[RPBE] PH3 adsorbed on bare NiSi(010), in the setting Pnma, whose b is the shortest axis, coverage 0.89 per nm², intact (remark: not checked against measurements; the thin slab distorts; the surface is metastable, as it has a lower form; at best metastable, as a reacted form is lower in r2SCAN+rVV10): electronic adsorption energy ΔE_ads, exothermic negative = -0.67 eV